{"compound": "CrSiTi", "space_group": "P6̄2m, No. 189", "method": "r²SCAN", "L* value": 77, "colour parameter a*": 1, "b*": -4, "CIELAB chroma": 4}
{"compound": "Fe2PtAu", "space_group": "P4/mmm", "method": "r²SCAN", "L* value": 82, "colour parameter a*": 1, "b*": 7, "CIELAB chroma": 7}
{"compound": "YPd6Al", "space_group": "P4/mmm", "method": "r²SCAN", "L* value": 81, "colour parameter a*": -3, "b*": 0.00, "CIELAB chroma": 3}
{"compound": "GaGeRu₂", "space_group": "P4/mmm, No. 123", "method": "r²SCAN", "L* value": 70, "colour parameter a*": -4, "b*": -10, "CIELAB chroma": 11}
{"compound": "CSbY₃", "space_group": "P4/mbm, No. 127", "method": "r²SCAN", "L* value": 65, "colour parameter a*": 5, "b*": 4, "CIELAB chroma": 6}
{"compound": "K₂MgNpO₆", "space_group": "Fm3̄m, No. 225", "method": "r²SCAN", "L* value": 51, "colour parameter a*": -2, "b*": -10, "CIELAB chroma": 10}
{"compound": "Pt9Cu2Ag", "space_group": "P4/mmm", "method": "r²SCAN", "L* value": 88, "colour parameter a*": -1, "b*": 3, "CIELAB chroma": 4}
{"compound": "Ir₄PdSc₅", "space_group": "P4/mmm, No. 123", "method": "r²SCAN", "L* value": 77, "colour parameter a*": 5, "b*": 21, "CIELAB chroma": 21}
{"compound": "AlCa", "space_group": "I4/mmm, No. 139", "method": "r²SCAN", "L* value": 82, "colour parameter a*": -2, "b*": 4, "CIELAB chroma": 5}
{"compound": "Ni₉Si₃Y", "space_group": "C2/m, No. 12", "method": "r²SCAN", "L* value": 82, "colour parameter a*": 0.00, "b*": 5, "CIELAB chroma": 5}
{"compound": "CoMo₂Ni", "space_group": "Pmmm, No. 47", "method": "r²SCAN", "L* value": 83, "colour parameter a*": 1, "b*": 0.00, "CIELAB chroma": 1}
{"compound": "Y2MnAgC", "space_group": "P4/mmm", "method": "r²SCAN", "L* value": 72, "colour parameter a*": -8, "b*": 3, "CIELAB chroma": 9}
{"compound": "Pt2Ag5", "space_group": "C2/m", "method": "r²SCAN", "L* value": 81, "colour parameter a*": 0.00, "b*": 5, "CIELAB chroma": 5}
{"compound": "MoNb₆Rh", "space_group": "Pm3̄, No. 200", "method": "r²SCAN", "L* value": 85, "colour parameter a*": 0.00, "b*": 3, "CIELAB chroma": 3}
{"compound": "BaInIrSn", "space_group": "R3m, No. 160", "method": "r²SCAN", "L* value": 76, "colour parameter a*": 3, "b*": 15, "CIELAB chroma": 15}
{"compound": "Al₂Ca₃Mg₇", "space_group": "R3̄m, No. 166", "method": "r²SCAN", "L* value": 88, "colour parameter a*": -1, "b*": 0.00, "CIELAB chroma": 1}